Formula	Space group	Case	Theory	Remark	Result
MoOF4* → MoF4* + O* on Mo(110) precovered with 7.1 CH3/nm²	-	slab cell with a surface area of 1.12 nm²	harmonic transition-state theory on optB88-vdW//rev-vdW-DF2	the same calculation in rev-vdW-DF2 missed its lab check on clean surfaces' barriers; the layer rearranges into a higher form than its reference, and a lower one may exist; may be too fast, as any rise to the separated fragments isn't counted	log10(k_1/s⁻¹), forward step, T = 200 °C 9.1; log10(k_1/s⁻¹), forward step, T = 300 °C 9.7; log10(k_1/s⁻¹), forward step, T = 400 °C 10.1
zinc-blende InP	-	Ga incorporated on the P sublattice, charge -1, spin 1/2, about C1 symmetry, nucleus: Ga with 4 In at 2.52 to 2.68 Å, part of the defect and with the most spin	PBEsol on HSE06 geometries	the isotropic part lacks core polarization	⁶⁹Ga isotropic hyperfine coupling -6.22 MHz; axial hyperfine coupling constant b of ⁶⁹Ga (with A∥ = a + 2b) 71.1 MHz
regular Si-Si bond with added 2 F near the interface of SiO2 on relaxed Si0.25Ge0.75(001)	-	in the Si0.25Ge0.75, 0.7 Å away from interface 2	HSE06	one site in one model; not checked against measurements	binding energy of 2 F relative to free atoms (positive = bound), in charge state 0 before and after 9.16 eV; binding energy relative to 2 atomic F (positive if bound), E_F = 0 at the Si0.25Ge0.75 VBM 9.16 eV; E_b(2 F), free-atom reference, positive if bound, E_F = E_VBM + E_g/2 of Si0.25Ge0.75 9.16 eV; energy gained on binding 2 isolated fluorine atoms, Fermi level at the CBM of Si0.25Ge0.75 9.16 eV
wurtzite ZnO	P63mc	Cd on Zn's site	DD-RSH-CAM	a charge may not be stable; a further charge may be stable	sole stable charge state 0.00 e
MgO	Fm-3m	F on O's site next to a vacancy of Mg, charge +1, spin 1, about Cs symmetry	DD-PBE0 on HSE06 geometries	HSE06, which gave the structure, may spread the hole too far	N↑ − N↓ summed over all F atoms 0.00 electrons; N↑ − N↓ summed over all Mg atoms -0.03 electrons; N↑ − N↓ summed over all O atoms 2.03 electrons
Hf	P6_3/mmc	C_{i} migration, direction of lowest diffusivity, approximately isotropic	r2SCAN+rVV10 + harmonic transition-state theory on rescaled r2SCAN geometries and vibrations	the same calculation in r2SCAN missed its lab check on diffusivities	log10 diffusivity (m²/s, T = 100 °C) -45.0; log10 diffusivity (m²/s, T = 400 °C) -27.5; log10 diffusivity (m²/s, T = 800 °C) -19.4; diffusion E_a (local Arrhenius slope, 400 °C) 2.91 eV; log₁₀[D₀/(m² s⁻¹)] at 400 °C -5.8
a Si dangling bond (backed by three Si) near the interface of Al2O3 on Si(001)	-	0.5 Å into the Si from interface 2, the lower (001) face of Si against Al2O3, total charge 0, reaction: among the atoms of Si-Cl + H2O, a step that breaks Si-Cl, Al-O and O-H and forms Si-O, Al-Cl and O-H	RPBE	one path at one site in one model; not checked against measurements	initial-state energy relative to the isolated neutral passivated site and gas-phase H2O 0.87 eV
a-SrTiO3	-	reaction Sr-O + HF → Sr-F + H-O of one molecule with one Sr-O bond, single typical site, bond length 2.59 Å, first shell of target Sr: 7 O, of leaving O: 1 Ti and 3 Sr, angles to the bond at O: 106°, 110°, 118°	rev-vdW-DF2 on r2SCAN+rVV10 geometries	the same calculation in r2SCAN+rVV10 missed its lab check on reaction energies; a learned potential made the glass; other bonds change too; the search is unsure in glasses with a metal; the molecule falls apart with no barrier; the attacked bond doesn't fully break	product-state energy with the free molecule plus empty glass as the zero of energy (negative = more stable) -0.63 eV
a-InGaZnO (In:Ga:Zn = 1:4:1)	-	O atom (bonded to 1 In and 2 Ga; 2.70 Å from the defect) at an O vacancy holding one H (charge +1; as H on metal; the missing O was bonded to 3 Ga and 1 Zn; nearest metals Ga at 1.8 Å, Ga at 2.0 Å, Ga at 2.4 Å, Zn at 2.6 Å and Ga at 3.6 Å)	LAK on r2SCAN geometries	such values missed their lab check; a learned potential made the glass	¹⁷O quadrupolar coupling constant C_Q 5.24 MHz
4H-SiC(000-1), with one H on each top C atom, after adsorbing 1.0 O per nm²	-	reaction O(g) → O(surface), 0.98 nm² cell	HSE06//r2SCAN+rVV10	r2SCAN+rVV10 missed its lab check on metals; a rebuilt layer, which a real surface needn't reach; on the hexagonally stacked one of this polytype's two terraces	mean ΔE_rxn from zero up to this coverage -4.27 eV
α-In2Se3-type AlGaSe2Te monolayer, atomic planes Se/Al/Te/Ga/Se from bottom to top	-	the polar form is the one with its fourfold metal below, in a form with sixfold metals and the middle anion off-centre, on the polar form's lattice	r2SCAN+rVV10	not checked against measurements; rough, as the gap is nearly or fully closed; the gap closes away from the polar form, so it's sensitive to the k-mesh; the polar form is unstable	E − E_polar -113.46 meV per 5-atom cell
zinc-blende GaAs	-	Zn-vacancy pair (Zn_{Ga}–V_{As}), overall spin moment 1 μB when the defect charge is -1, 0 μB when it is -2	r2SCAN	one charge is never the lowest (negative U)	total mass-weighted distortion ΔQ (-1/-2) 8.23 amu^½ Å; maximum ionic displacement between the -1 and -2 charge states 0.72 angstrom
amorphous In-Ga-Zn oxide (In:Ga:Zn = 3:1:1)	-	14 Zn atoms, defect-free, quenched sample 8	HSE06 on r2SCAN geometries	such values missed their lab check; a learned potential made the glass	average magnitude of the ⁶⁷Zn quadrupole coupling constant C_Q over all Zn atoms 22.8 MHz; site-averaged magnitude of the ⁶⁷Zn NMR quadrupolar coupling C_Q (9 sites with 4 O in the first coordination shell) 23.3 MHz; site-averaged magnitude of the ⁶⁷Zn NMR quadrupolar coupling C_Q (3 sites with 5 O in the first coordination shell) 14.4 MHz
Si2Cl6* → SiCl2SiCl3* + Cl* on Co-precovered Co/Si-terminated CoSi(100) (20.5 Co/nm²)	-	slab cell with a surface area of 1.17 nm²	harmonic transition-state theory on RPBE//rev-vdW-DF2	may be too fast, as any rise to the separated fragments isn't counted; further bonds break past the saddle	log10 of the reactive sticking coefficient at 300 °C -15.8
bare hexagonal La2O3(0001)	-	ordered monolayer of the phosphonic acid C6H7O3P (R-PO(OH)2 → RPO3H* + H*, R = phenyl, H* on a surface anion), 2.99 molecules per nm², 2 per cell	optB88-vdW on rev-vdW-DF2 geometries	not checked against measurements; protons moved, so the layer isn't quite the equation's product; includes a rearrangement of the surface	monolayer formation energy per molecule from the uncoated substrate and the vapor (negative values favorable) -4.09 eV
(101) surface of α-cristobalite SiO2 with 4.9 Q³ silanols/nm²	-	band of the O-H stretch of hydrogen-bonded OH bonded to Si (the higher in wavenumber of 2 such; one mode per cell) at the reacting site after the step O-Ru(EtCp)* + N2H4 → O-Ru(NHNH2)* + EtCpH (earlier: Ru(EtCp)(dmpd) binds at O-H and loses dmpd as Hdmpd; dmpd = 2,4-dimethylpentadienyl), 1.6 nm² per periodic cell	PBEsol	not checked against measurements; the product may have lower forms	out-of-plane IR intensity per cell 15 km/mol
monoclinic HfO2	P2_1/c	Al-La pair (Al_{Hf}–La_{Hf}), charge -1, spin 1/2, about C1 symmetry, nucleus: Al with 6 O at 1.85 to 2.22 Å, part of the defect, 1.87 Å from the atom with the most spin	HSE06	this charge is never the stable one	²⁷Al C_Q -4.33 MHz; η 0.38; spin-up minus spin-down electron count in the atom's Voronoi cell -0.004 electrons; s-orbital spin population in the atom's PAW sphere -0.001 electrons; net p-electron spin within the atom's projector augmented-wave sphere -0.002 electrons; d-orbital spin population in the atom's PAW sphere -0.001 electrons
Co atom inserted into amorphous AlN	-	q = +1, mean over supercells	DD-PBE0 on r2SCAN geometries	not checked against measurements; a learned potential made the glass; a saddle is unconfirmed	E_m for migration 10 Å away from the lowest-energy site 2.60 eV
Cu	Fm-3m	Mg-Mg pair (Mg on Cu's site), 108-site supercell, 4.39 Å apart, on lattice sites 4.37 Å apart, sharing 2 host neighbours	PBEsol on rescaled r2SCAN geometries	the same calculation in r2SCAN missed its lab check on indium's pairs in Cu and Ag	binding energy (positive for attraction) 0.005 eV
rutile SnO2	-	F-Zn pair (F_{O}–Zn_{Sn}), charge 0, spin 1/2, about Cs symmetry, nucleus: Sn with 6 O at 1.99 to 2.16 Å, 2.16 Å from the atom with the most spin	HSE06	the isotropic part lacks core polarization	a_iso(¹¹⁹Sn) 123 MHz; anisotropic ¹¹⁹Sn hyperfine coupling constant b (A∥ = a + 2b) 6.40 MHz
reaction Ni(Me-amd)2* + H* → Ni(Me-amd)* + HMe-amd* on Al-terminated Ni2Al3(10-11)	-	HMe-amd: N,N'-dimethylacetamidine, Me-amd: N,N'-dimethylacetamidinate	r2SCAN+rVV10//rev-vdW-DF2	the same calculation in rev-vdW-DF2 missed its lab check; the saddle is only one stage's, and another may be higher; a lower path, on which other bonds change too, may exist; the barrier may be far too high, as the path may not begin at the reactant's lowest pose; DFT didn't follow the whole path	E_TS − E_IS, with the reactants adsorbed separately as the initial state 1.59 eV
a-Ta2O5 functionalized with OH at 4.7 groups/nm²	-	surface Ta atom (bonded to 5 O, and to N of the adsorbate; 3.7 Å below the adsorbate-free surface's top heavy atom) beside intact adsorbed pyridine, adsorbate coverage of 0.79 per nm²	HSE06 ΔSCF on r2SCAN+rVV10 geometries	its lab check passed, but had no case like this; one small patch, and a learned potential made the glass; the surface is metastable, as it has a lower form; its calibration, in a metal, may not carry over; less sure for a transition metal in a compound	binding energy E_b of the tantalum 4f7/2 level with respect to the vacuum level of the surface without adsorbates (calibrated to one measured line) 30.88 eV
Al1 Os1	Pm-3m	vacancy-assisted Ir migration, replacing osmium, with an osmium-site vacancy as its partner	r2SCAN	not checked against measurements	solute–vacancy binding enthalpy at 0 K (positive when the pair is bound) 0.09 eV
surface decomposition of HCO* to CO* + H* on the Al termination of NiAl(100)	-	-	optB88-vdW//rev-vdW-DF2	not checked against measurements	reaction energy for separately adsorbed reactants and products 0.57 eV